Simulation summary

At the HSE06 level, an Y–C defect pair (YZr–CO) in monoclinic ZrO<sub>2</sub> (lowest-energy structure taken separately for each charge) (remark: not checked against measurements) shows a (3+/2+) level relative to the valence band maximum of 3.03 eV, a shift per unit pressure of the (+3/+2) defect level measured from the valence band edge, E<sub>T</sub> − E<sub>V</sub> of -58 meV/GPa and a linear pressure coefficient of E<sub>CBM</sub> − ε(+3/+2) of 55 meV/GPa. According to RPBE on rescaled r²SCAN geometries, an additional Ar atom in a-Ti<sub>35</sub>Al<sub>15</sub>N<sub>50</sub> (in one cell, at the highest saddle of the easiest endless path, with nearby atoms Ti 2.32, N 2.44, Al 2.51, N 2.52, N 2.57, Ti 2.59, Al 2.61 Å away, without zero-point energy) (remark: not checked against measurements; a site's energy may be too low, if the glass itself settled; a cell of the glass isn't fully settled; the settled glass's own saddles weren't calculated, which makes the barrier unsure; a most stable site has a host atom moved to another place, and a lower one may have been missed; an unconverged hop may be higher; for H in metallic glasses such barriers are mostly above the measured ones; a learned potential made the glass) has an activation energy of the diffusion coefficient of 5.38 eV. According to ωB97M-V/SMD//B3LYP-D4, the Si–N bond-breaking reaction of Si(NH<sub>2</sub>)F<sub>2</sub>-NHSiH<sub>3</sub> (a cluster representing silicon nitride) with HF and HCl in water (explicit solvation by 3 extra waters, 1 molar etchant in preassociated form, associative channel) (remark: this method missed its lab check) has a G(reactant complex) − G(separated reactants) at 25 °C of 9.8 kJ/mol, a ΔG of TS1 for Si-F bond formation at 25 °C with respect to the separate reactants of 12.5 kJ/mol, a relative Gibbs energy of intermediate 1 (adduct, 25 °C, separated reactants = 0) of -46.8 kJ/mol, a free energy at 25 °C of the second activated complex (2 hydrogen transfers) relative to the sum of the individual reactant free energies of -35.2 kJ/mol, a Gibbs energy ΔG of the 2nd intermediate (addition complex) relative to the infinitely separated reactants at 25 °C of -46.7 kJ/mol and a Gibbs energy of the third reaction intermediate (adduct) minus the summed Gibbs energies of the individual reactants at 25 °C of -114.6 kJ/mol. At the PBEsol level, the band of the Si-O stretch of OH bonded to Si (mixed with the Si-O stretch of O bonded to Hf and Si; the higher in wavenumber of 2 such; one mode per cell) at the reacting site after the step O-H* + O-HfI3* → (O)2HfI2* + HI (earlier: HfI4 binds at O-H and loses I as HI) on amorphous SiO2 with 4.1 OH per nm² (1.5 nm² cell) (remark: such values missed their lab check in r2SCAN+rVV10; one small patch, and a learned potential made the glass; the product may have lower forms) shows a band position (harmonic approximation) of 1013 1/cm. According to HSE06-D3(BJ)//r²SCAN+rVV10, the ligand transfer F* + Sn(acac)2 → acac* + SnF(acac), which hands acac to a top In atom (originally bonded to 3 O and 3 F) on fluorinated bixbyite In2O3(111), with 3.4 F per nm² (1.78 nm² cell) (remark: r2SCAN+rVV10 missed its lab check on barriers; a higher saddle may lie on the way; a lower path may exist; the barrier may be largely the molecule's release from another site; the reagent may bind far more strongly at the surface's O) has a forward activation barrier starting from the adsorbed reactant of 0.93 eV. At the r2SCAN level, vacancy-assisted Sn migration in Ti<sub>3</sub>SiC<sub>2</sub> (#194) (Si-site substitutional–vacancy pair, vacancy also on the Si site) (remark: this method missed its lab check) shows an activation energy of diffusion at a fixed vacancy concentration of 0.80 eV. According to HSE06, a silicon–oxygen divacancy (VSi–VO) in zircon-type ZrSiO<sub>4</sub> (charge -1, spin 1/2, about C1 symmetry, nucleus: Zr with 8 O at 2.07 to 2.28 Å, 2.07 Å from the atom with the most spin) (remark: this charge is never the stable one) has a quadrupole interaction constant eQV_zz/h for zirconium-91 of -28.1 MHz, a quadrupolar asymmetry parameter η<sub>Q</sub> of 0.88, a net spin within the atom's Voronoi cell of -0.005 electrons, a spin-up minus spin-down s occupation in the atom's PAW sphere of -0.001 electrons, a PAW-sphere p spin population of the atom of 0.001 electrons and a d-orbital spin population in the atom's PAW sphere of -0.006 electrons. According to ωB97X-D3(BJ), the gas-phase reaction Mo(N(CH3)2)4 + cyclo[OSiH2OSiH2] → Mo(OSiH2OSiH2N(CH3)2)(N(CH3)2)3 (second reactant: a molecular model of a siloxane ring of two Si; surface modeled: silica) has a Mo···N distance for the cleaved bond in the product of 4.34 angstrom, a residual Mo···N Mayer bond order in the product after cleavage of that bond of 0.00, a distance between the newly bonded Mo and O atoms in the product of 1.93 angstrom, a Mayer bond order of the new Mo-O bond in the product of 0.72, a distance between the newly bonded Si and N atoms in the product of 1.70 angstrom and a Mayer bond order of the new Si-N bond in the product of 1.18.